- Cu2FeAlO4 (10-10) [P-3m1, trigonal], 4.9 Å film: GGA-PBEsol (remark: doubtful: the run may have ended in a false, metastable or unconverged electronic or spin state) density of states within about 0.2 eV of the Fermi level 0.227 states/eV per atom, spin polarisation near the Fermi level -98.51 %, largest spin moment on one atom 2.487 μB
- Zr2Al3 (100) [Fdd2, orthorhombic], 4.8 Å film: LDA density of states within about 0.2 eV of the Fermi level 0.963 states/eV per atom
- YSi2, (10-11)-oriented film, about 8 Å thick, with Ge for the outermost Si: HISS (remark: doubtful) density of states within about 0.2 eV of the Fermi level 0.266 states/eV per atom
- Au3SnBi3 (10-11) [R-3, rhombohedral], 13.6 Å film: PBEsol+D3(BJ) density of states within about 0.2 eV of the Fermi level 0.403 states/eV per atom
- Nb2Co7 (001) [C2/m, monoclinic], 5.8 Å film: HSE06 density of states within about 0.2 eV of the Fermi level 0.513 states/eV per atom, spin polarisation near the Fermi level 11.59 %, largest spin moment on one atom 2.132 μB
- Nb3Au2 [I4/mmm, tetragonal]: r²SCAN density of states within about 0.2 eV of the Fermi level 0.660 states/eV per atom
- Pt2SnBi [P-6m2], (11-20) surface, 4.2 Å film: HSE06 (remark: doubtful) density of states within about 0.2 eV of the Fermi level 0.247 states/eV per atom
- Ni7Zn3 [C2/m], (010) surface, 5.4 Å film: GGA-PBEsol density of states within about 0.2 eV of the Fermi level 1.200 states/eV per atom, spin polarisation near the Fermi level -54.73 %, largest spin moment on one atom 0.588 μB